First-principles data

When Cl trapped at a vacancy of Si in CoSi (P213) (Cl next to 7 Co and 3 Si) is calculated with r2SCAN, the QTAIM atomic charge q(Cl) is -0.53 e and the QTAIM atomic basin volume of Cl is 12.8 Å^3.
When a Cl atom (bonded to Nb; accepting an H bond from O; one of 5 alike) of intact adsorbed NbCl5 on hydroxyl-covered (0001) face of alpha-Al$_2$O$_3$ bearing 15.3 bridged OH groups per square nanometre (coverage 0.73 per nm²) is calculated with r2SCAN on r2SCAN+rVV10 geometries (remark: a bond of the surface opens), the ground-state QTAIM charge of Cl is -0.55 e, the q$_{Bader}$(Cl) with the core hole (hole charge included) is 0.06 e, the adsorbate's uptake of Bader electrons in response to core ionisation (overstates the charge transfer) is 0.15 and the initial-state ΔBE(Cl 2p3/2) range across like atoms (max − min) is 0.30 eV.
We ran r2SCAN on r2SCAN+rVV10 geometries on a Cl atom (in C3H7Cl2Si; bonded to Si) of reacted Si(nPr)Cl3 (split into C3H7Cl2Si (on Cu and O) and Cl (on Cu)) on bare Cu2O(111) (coverage 0.81 per nm²) (remark: another termination may be more stable; the surface is metastable, as it has a lower form; includes a rearrangement of the slab; other products may be lower) and found that its ground-state QTAIM charge of Cl is -0.75 e, its q$_{Bader}$(Cl) with the core hole (hole charge included) is 0.00 e and its adsorbate's uptake of Bader electrons in response to core ionisation (overstates the charge transfer) is 0.21.